Computed values

LDA run on nickel(II) oxide, 2D form, +0.75% in-plane biaxial strain finished: N(E) within ~0.2 eV of EF = 0.947 states/eV per atom, spin polarization near the Fermi level = -25.04 %, largest atomic spin magnetic moment = 0.631 μ_B, strain energy per atom = 1.812 meV atom⁻¹, mean normal membrane stress (tension positive) = 1.059 N/m
GGA-PBEsol run on BaSrFeBiSe6 in F-43m finished: N(E) within ~0.2 eV of EF = 0.856 states/eV per atom, spin polarization near the Fermi level = -17.37 %, largest atomic spin magnetic moment = 2.541 μ_B
GGA-PBEsol run on AuCuSn8 in C222, -3.6% biaxial strain in the (100) plane finished: N(E) within ~0.2 eV of EF = 0.413 states/eV per atom
GGA-PBEsol run on FeCoNi2B2 in Fmm2, under uniaxial strain of +2.4% in the [010] direction, other dimensions fixed finished: N(E) within ~0.2 eV of EF = 0.916 states/eV per atom, spin polarization near the Fermi level = -36.49 %, largest atomic spin magnetic moment = 1.973 μ_B, strain energy per atom = 5.205 meV atom⁻¹, longitudinal stress in uniaxial tension (+) or compression (−) = 8.140 GPa
r2SCAN+D3(BJ) run on Ag6InSn in P4/mmm finished: N(E) within ~0.2 eV of EF = 0.291 states/eV per atom
AM05 run on AuZn in R-3m finished: N(E) within ~0.2 eV of EF = 0.298 states/eV per atom, energy per atom referenced to the P63/mmc structure = -43.62 meV atom⁻¹
r²SCAN run on ruthenium metal in Fm-3m finished: N(E) within ~0.2 eV of EF = 1.026 states/eV per atom, Fermi-surface average of vF = 7.194 10⁵ m/s, G_VRH = 195.1 GPa, VRH-averaged elastic modulus E = 489.6 GPa, single-crystal elastic constant C11 = 503.3 GPa, single-crystal elastic constant C12 = 247.7 GPa; vs measured: Ru (hcp, P63/mmc): shear modulus 173 GPa (298 K, annealed), Young's modulus 414 GPa (293 K, static)
LDA run on SnCuO2 in P4mm finished: N(E) within ~0.2 eV of EF = 0.448 states/eV per atom, Fermi-surface average of vF = 3.268 10⁵ m/s
r²SCAN run on LaIrSi3 in I4mm, biaxial ε∥ = -1.5%, (110) plane finished: N(E) within ~0.2 eV of EF = 0.306 states/eV per atom, strain energy per atom = 6.567 meV atom⁻¹, mean in-plane stress σ∥ (positive = tensile) = -3.842 GPa
WC run on Ta2NbN3 in P-6 finished: N(E) within ~0.2 eV of EF = 0.113 states/eV per atom
RPBE run on Hf2Zr3C5 in R-3m, biaxial ε∥ = +1%, (10-10) plane finished: N(E) within ~0.2 eV of EF = 0.148 states/eV per atom
revPBE run on CoNiGeSi in P2_1/m, biaxial ε∥ = +1%, (010) plane finished: N(E) within ~0.2 eV of EF = 0.426 states/eV per atom, strain energy per atom = 0.910 meV atom⁻¹, mean in-plane stress σ∥ (positive = tensile) = 0.998 GPa
GGA-PBEsol run on HfZrSe4 in Cmmm, in the HfVSe4 lattice finished: N(E) within ~0.2 eV of EF = 0.108 states/eV per atom
GGA-PBE run on WAg in Cmmm finished: N(E) within ~0.2 eV of EF = 0.692 states/eV per atom, Fermi-surface average of vF = 5.631 10⁵ m/s
GGA-PBE run on Zr4Al2SbP in Pm, biaxial ε∥ = -1.5%, (001) plane finished: N(E) within ~0.2 eV of EF = 0.361 states/eV per atom, strain energy per atom = 5.091 meV atom⁻¹, mean in-plane stress σ∥ (positive = tensile) = -2.594 GPa
MS2 run on CdGa2As2 in Cmmm (remark: doubtful) finished: N(E) within ~0.2 eV of EF = 0.380 states/eV per atom
optB88-vdW run on ZrMoN2 in P-6m2 finished: N(E) within ~0.2 eV of EF = 0.405 states/eV per atom, Fermi-surface average of vF = 4.272 10⁵ m/s
r²SCAN run on Zr2TiPdSi4 in Pm, +1.2% biaxial strain in the (010) plane finished: N(E) within ~0.2 eV of EF = 0.510 states/eV per atom, strain energy per atom = 2.626 meV atom⁻¹, mean in-plane stress σ∥ (positive = tensile) = 2.013 GPa
GGA-PBEsol run on IrRhAl2 in P4/mmm, biaxial ε∥ = +1%, (001) plane finished: N(E) within ~0.2 eV of EF = 0.282 states/eV per atom, Fermi-surface average of vF = 4.395 10⁵ m/s, strain energy per atom = 3.047 meV atom⁻¹, mean in-plane stress σ∥ (positive = tensile) = 3.768 GPa
rVV10 run on VSnS4 in P2/m finished: N(E) within ~0.2 eV of EF = 0.458 states/eV per atom, spin polarization near the Fermi level = 59.07 %, largest atomic spin magnetic moment = 0.790 μ_B
r²SCAN run on Sn3Si2C3 in P3m1 finished: N(E) within ~0.2 eV of EF = 0.232 states/eV per atom
r²SCAN run on BaSiCO in P3m1, in the EuSiCO lattice finished: N(E) within ~0.2 eV of EF = 0.896 states/eV per atom
GGA-PBE run on Pt2IrNiSi4 in Pm, +3% uniaxial strain along [001], other dimensions held finished: N(E) within ~0.2 eV of EF = 0.277 states/eV per atom, strain energy per atom = 11.18 meV atom⁻¹, longitudinal stress in uniaxial tension (+) or compression (−) = 8.027 GPa
revPBE run on HfZr2Ti2N5 in I4/mmm, biaxial ε∥ = +2.4%, (110) plane finished: N(E) within ~0.2 eV of EF = 0.420 states/eV per atom
r²SCAN run on 2H-elemental silver, biaxial ε∥ = -2.4%, (0001) plane finished: N(E) within ~0.2 eV of EF = 0.265 states/eV per atom, Fermi-surface average of vF = 14.39 10⁵ m/s, mean in-plane stress σ∥ (positive = tensile) = -5.195 GPa
GGA-PBE run on BaSrCr2O6 in Fm-3m (remark: not the ground state) finished: N(E) within ~0.2 eV of EF = 0.686 states/eV per atom, spin polarization near the Fermi level = 98.95 %, largest atomic spin magnetic moment = 1.805 μ_B
GGA-PBE run on LaY in P-6m2, P = 8 GPa finished: N(E) within ~0.2 eV of EF = 1.476 states/eV per atom
GGA-PBE run on YFe5 in P6/mmm, -3% biaxial strain in the (0001) plane finished: N(E) within ~0.2 eV of EF = 0.861 states/eV per atom, spin polarization near the Fermi level = 3.04 %, largest atomic spin magnetic moment = 1.911 μ_B
LDA run on Mo4Te3 in R-3m finished: N(E) within ~0.2 eV of EF = 0.802 states/eV per atom
GGA-PBEsol run on TaNbMo2P4 in Amm2, +3% biaxial (001) strain at constant perpendicular cell length finished: N(E) within ~0.2 eV of EF = 0.510 states/eV per atom
LAK run on In5AgTe3 in P-62m finished: N(E) within ~0.2 eV of EF = 0.323 states/eV per atom
GGA-PBE run on β-MoGe2 in I4/mmm, +3.6% shear strain between [100] and [001] finished: N(E) within ~0.2 eV of EF = 0.255 states/eV per atom, Fermi-surface average of vF = 3.981 10⁵ m/s, strain energy per atom = 8.693 meV atom⁻¹, τ = 5.042 GPa